First-principles data

Q: What does PBEsol ΔSCF on r2SCAN+rVV10 geometries give for a C atom (in C2H6In; bonded to 3 H and In; one of 2 alike) of the adsorbed product of the step O-H* + InMe3 → O-InMe2* + CH4 on α-cristobalite SiO2(101) with 4.9 single silanols per nm² (coverage 0.61 per nm²) (remark: its lab check passed, but had no case like this; the product may have lower forms)?
A: The core-level C 1s binding energy (from the vacuum level of the adsorbate-free surface, calibrated to one measured line) is 289.43 eV.

Q: What does PBEsol ΔSCF on r2SCAN+rVV10 geometries give for a C atom (in CH3; bonded to 3 H, and to 3 Ru of the surface) of the adsorbed product of the step SiMe3* → SiMe2* + Me* (earlier: SiMe3(NMe2) dissociates at its bond to NMe2) on bare Ru(0001) (coverage 0.99 per nm²) (remark: its lab check passed, but had no case like this; the product may have lower forms)?
A: The core-level C 1s binding energy (from the Fermi level, calibrated to one measured line) is 284.30 eV.